First-principles data

Within PBEsol on rescaled r2SCAN geometries (VASP), interstitial sodium at the (0001) quadruple Shockley stacking fault, (4,4) in Zhdanov notation, in SiC (P6₃mc, #186) (4H structure, stacking in Zhdanov notation toward the Si-polar face, net charge +1, ΔE = E(site) − E(most stable bulk site on the polar fault's lower-energy side)) (remark: not checked against measurements; uncertain by about 0.01 eV from the potential step across the fault) is found to have an E_seg (0.0 Å from the fault midplane, coordinated by 3 C + 3 Si) of 0.125 eV.